DFT results

r²SCAN+rVV10 gives the rhombohedral Bi(0001)/tetragonal BiOF(001) interface (remark: this method failed a lab check: work of separation) a work of separation (WoS) of 0.334 J/m². r²SCAN+rVV10 predicts that Im-3m Li(100) on Im-3m Cs(100) has a work of separation (WoS) of 0.305 J/m², a smallest cross-interface atomic separation of 3.59 Å and a contact potential difference V_CPD of 1.07 eV. r²SCAN+rVV10 with HSE06 band edges gives Pm-3m CoGa(110) on Ia-3 La2O3(110) (remark: this method failed a lab check: a barrier's change between two metals on one substrate) an n-SBH of 2.33 eV and a p-SBH of 2.58 eV. r²SCAN+rVV10 gives the cubic TiN(100)/pyrite-type RuTe2(100) interface a smallest cross-interface atomic separation of 2.92 Å and an interfacial dipole of -1.75 eV. r²SCAN+rVV10 with HSE06 band edges gives ML α-In2Se3 (octahedral In down) in contact with Pt(110) (remark: this method failed a lab check: a barrier's change between two contacts, against spectra) an n-SBH of -0.301 eV and a p-SBH of 1.84 eV. r²SCAN+rVV10 gives the monoclinic AlGa3N4(010) [wurtzite (11-20)]/tetragonal AgAlS2(103) interface a work of separation (WoS) of 1.42 J/m², a smallest cross-interface atomic separation of 1.86 Å and an interfacial dipole of -1.26 eV. r²SCAN+rVV10 with HSE06 band edges gives bcc Mo(110)/orthorhombic Gd3NbO7(100) (remark: this method failed a lab check: a barrier's change between two metals on one substrate; 4f levels left out) an n-SBH of 0.705 eV and a p-SBH of 3.55 eV. r²SCAN+rVV10 with HSE06 band edges gives a rock-salt MgO(100)/SiC(110) (F-43m) junction a valence band offset of MgO with respect to SiC of -2.02 eV and a conduction band offset of MgO with respect to SiC of 2.45 eV. As measured, the interface of MgO with SiC (4H) has a valence band offset of 3.65 eV (in size, 8 degree miscut substrate, photoemission) and a conduction band offset of 0.92 eV (in size, 8 degree miscut substrate, photoemission).